Computed values

- hydrogen loss from adsorbed CH3OH (CH3OH* → CH2OH* + H*) on the Rh(111) slab carrying 1.9 preadsorbed C5H4Me groups per nm², 1.57 nm² surface supercell: RPBE//rev-vdW-DF2 (remark: not checked against measurements) reaction energy for separately adsorbed reactants and products 0.32 eV
- reaction ZrCpCl2* → ZrCl2* + (Cp)* on Al-terminated D023-ZrAl3(110): rev-vdW-DF2 (remark: this method puts whole depositions too far uphill) reaction energy for separately adsorbed reactants and products 0.83 eV
- loss of one H atom from adsorbed CH3CH2OH to the Ir(111) surface, leaving CH3CH2O* and H*, at a PF3 precoverage of 2.9 per nm², 1.03 nm² surface supercell: r2SCAN+rVV10//rev-vdW-DF2 (remark: not checked against measurements) reaction energy for separately adsorbed reactants and products 0.15 eV
- noncrystalline SiO2 surface with 4.1 OH per 100 Å², etch step (*O)SiF3 + HCl(g) + NH3(g) → *OH + NH3(g) + SiClF3(g) (HCl breaking the last Si-O back bond, with NH3 as the proton's relay; once the site has reacted with 2 HF), at the Si atom initially coordinated to three F at 1.56, 1.57 and 1.57 Å and one O at 1.60 Å, breaking the 1.60 Å bond, 1.45 nm² supercell: RPBE//r2SCAN+rVV10 (remark: not checked against measurements; one patch of a glass that a learned potential made; one site of one small amorphous model; the product is barely a minimum; the surface is metastable, as it has a lower form) energy of reaction from infinitely separated reactants to surface-bound products prior to desorption 0.29 eV, combined desorption energy of the two volatile products -0.31 eV
- bond-breaking step Mo(CO)6* → Mo(CO)5* + CO* on the Mo/Si-terminated (110) slab of tetragonal MoSi2: RPBE//rev-vdW-DF2 (remark: this method puts whole depositions too far uphill; a pose with a barely broken bond is lower) reaction energy for separately adsorbed reactants and products -2.19 eV
- *CH2C(CH2)NH2 → *CH2C(CH2)NH + *H on NiAl(100) (Al-terminated): r2SCAN+rVV10//rev-vdW-DF2 (remark: not checked against measurements) reaction energy for separately adsorbed reactants and products -1.19 eV
- surface step AlH(CH3)2* + CuI* → AlH(CH3)2I* + Cu* on the Al/Cu-terminated (001) surface of η2-CuAl, indexed with b < c < a: optB88-vdW//rev-vdW-DF2 (remark: this method puts whole depositions too far uphill) reaction energy for separately adsorbed reactants and products 0.37 eV
- decomposition of chemisorbed or physisorbed N(CH3)2 to surface-bound CH3NCH2 and H on Al/Ru-terminated RuAl(110): optB88-vdW//rev-vdW-DF2 (remark: not checked against measurements) reaction energy for separately adsorbed reactants and products -0.55 eV